DFT results

* Zn8Ga2Al (C2/m, no. 12): r2SCAN field gradient Vzz (Ga) -10.6 ×10²¹ V/m², field gradient's asymmetry (Ga) 0.31, quadrupole coupling size (Ga) 43.6 MHz, highest NQR line (Ga) 22.2 MHz, field gradient Vzz (Al) -2.07 ×10²¹ V/m², field gradient's asymmetry (Al) 0.53
* TlCu2ICl2 (P2_1/m, no. 11): r2SCAN+rVV10 field gradient Vzz (I) 31.6 ×10²¹ V/m², field gradient's asymmetry (I) 0.28, quadrupole coupling size (I) 525 MHz, highest NQR line (I) 155 MHz